Simulation summary

Formula	Symmetry	System	Theory	Cell volume per atom [Å^3/atom]
Heusler MnRu2Si	Fm-3m	under biaxial strain of +1.5% in the (001) plane	PET-OMat-S (machine-learned potential)	13